Simulation summary

Task: estimate the harmonic transition-state theory on RPBE//rev-vdW-DF2 result for the reaction SiCH3* → CH3* + Si* on Si-terminated tetragonal MoSi2(112).
Answer: log10 of the backward rate constant in s⁻¹ (300 °C, per site at unit coverages) -0.2

Q: What does r²SCAN give for an H atom (of a hydroxyl; nearest O at 0.987 and 1.81 Å; its O has Zn at 2.07 Å (which has 4 O), In at 2.19 Å (6 O), In at 2.29 Å (6 O)) at interstitial H (charge -1; as a hydroxyl; nearest metals Zn at 2.4 Å, Zn at 2.4 Å, In at 2.7 Å, In at 2.7 Å and Ga at 2.7 Å) in non-crystalline In–Ga–Zn oxide with [In]:[Ga]:[Zn] = 5:1:3 (remark: such values missed their lab check, which had only other elements; a learned potential made the glass; it may ionize in a larger cell; metals trap two of the electrons, and in HSE06 such forms are almost never as stable as charge +1)?
A: The quadrupole coupling C_Q of ²H is 0.228 MHz and the field-gradient asymmetry η is 0.06.

Q: What does HSE06 give for the Al–C complex (Al_Si–C_i) in Si (in its lowest form at each charge)?
A: The relaxation volume (charge 0) is 11.4 Å³, the slope of the formation energy with tensile biaxial strain in the (001) plane (charge 0, minimum over orientations) is -161 meV/%, the slope of the formation energy with tensile biaxial strain in the (001) plane (charge 0, maximum over orientations) is 59 meV/%, the slope of the formation energy with tensile strain under uniaxial stress along [110] (charge 0, minimum over orientations) is -75 meV/% and the slope of the formation energy with tensile strain under uniaxial stress along [110] (charge 0, maximum over orientations) is 102 meV/%.

Task: estimate the rev-vdW-DF2//r²SCAN+rVV10 result for the reaction O-H* + MoCl5 → O-MoCl4* + HCl at a full inhibitor layer of benzenethiol (bound by PhSH + OH* → C6H5S* + H2O; 2.7 per nm²), less one molecule per cell, on amorphous Al2O3 surface with an OH density of 7.2 nm⁻² (1.11 nm² cell) (remark: not checked against measurements; one patch of a glass that a learned potential made; the slab has a lower form).
Answer: transition-state energy (relative to the separated reactants) -0.13 eV, activation barrier (from the adsorbed state) 1.42 eV, shift of the transition-state energy by the inhibitor (inhibited less uninhibited surface, each at its best site) 0.88 eV, reaction energy (from the separated reactants to the adsorbed products) -0.57 eV and reaction energy (from the separated reactants to the separated products) -0.41 eV

Task: estimate the ωB97M-V//ωB97X-D3(BJ) result for the gas-phase dissociation Si(OEt)2 → Si(OEt) + OEt (remark: not checked against measurements; a structure keeps a stray imaginary mode).
Answer: bond dissociation energy at 0 K 4.77 eV

Task: estimate the B2GP-PLYP-D3(BJ)//ωB97X-D3(BJ) result for the gas-phase dissociative ionization e⁻ + PdF4 → PdF3⁺ + F + 2 e⁻ (remark: not checked against measurements; a ground state's spin is unsure).
Answer: thermochemical threshold energy at 0 K 13.97 eV

Q: What does rev-vdW-DF2 give for an ordered monolayer of the phosphonic acid C18H39O3P (R-PO(OH)2 → RPO3H* + ½ H2, R = octadecyl) on pristine Cu(111) (4.55 molecules per nm², 1 per cell) (remark: not checked against measurements)?
A: The reaction energy per molecule (from the uncoated surface and the gas, negative if favourable) is -2.73 eV, the reaction energy per area (from the uncoated surface and the gas, negative if favourable) is -12.4 eV/nm² and the work function of the uncoated surface is 5.08 eV.

Task: estimate the PBEsol on HSE06 geometries result for the As–Ge complex (AsSi–GeSi) in alpha-quartz SiO2 [#154] (charge 0, spin 1/2, about C1 symmetry, nucleus: As with 4 O at 1.73 to 1.86 Å, part of the defect and with the most spin) (remark: this charge is never the stable one).
Answer: quadrupole coupling eQVzz/h of ⁷⁵As -80.9 MHz and net spin on the atom (in its Voronoi cell) 0.341 electrons

Q: What does r²SCAN give for an O atom (bonded to 1 In and 2 Ga; 3.52 Å from the defect) at interstitial H (charge -1; as a hydroxyl; nearest metals Ga at 2.5 Å, Ga at 2.5 Å, In at 2.5 Å, In at 2.6 Å and In at 2.7 Å) in amorphous In-Ga mixed oxide with a molar In-to-Ga ratio of 3:1 (remark: such values missed their lab check; a learned potential made the glass; metals trap two of the electrons, and in HSE06 such forms are almost never as stable as charge +1)?
A: The quadrupole coupling C_Q of ¹⁷O is 4.64 MHz and the field-gradient asymmetry η is 0.23.

Q: What does optB88-vdW//r²SCAN+rVV10 give for the reaction ZrCl4 → ZrCl3* + Cl* on clean TiN(100) (1.16 nm² cell) (remark: not checked against measurements)?
A: The reaction energy (from the separated reactants to the adsorbed products) is -2.21 eV.

Q: What does r²SCAN+rVV10 give for the reaction Si-O + H2O → Si-OH + H-O of one molecule with one Si-O bond in amorphous phase of Hf2Si2O5N2 (at one 1.64 Å bond picked for a low transition state, with the attacked Si bonded to 3 O and 1 N, and the leaving O to 1 Si and 2 Hf at angles of 90° and 138° to the bond, with the molecule beside it, before it reacts) (remark: a learned potential made the glass; other bonds change too)?
A: The distance from the attacked Si to the leaving O is 1.65 Å, the distance from the attacked Si to the molecule's O is 3.45 Å, the distance from the molecule's O to the transferred H is 0.99 Å and the distance from the leaving O to the transferred H is 3.06 Å.

Q: What does r²SCAN-D4//ωB97X-D3(BJ) give for gaseous Ru(OMe) (name: methoxoruthenium) (remark: not checked against measurements; not a one-electron transition, so may not be a spectrum's first strong band)?
A: The vertical electron affinity is 0.82 eV.